Task: estimate the r²SCAN+rVV10 result for cadmium at the germanium position (Cd_Ge) in Ge₄Se₃S (P1̄, no. 2) (ordered alloy, host site 2i (neighbors: 1 × S, 2 × Se, ⟨d⟩ = 2.53 Å)) (remark: this charge state isn't settled).
Answer: nearest-neighbour Cd–S distance, charge state -2 2.73 Å and off-centre displacement of the Cd atom at charge -2 0.31 Å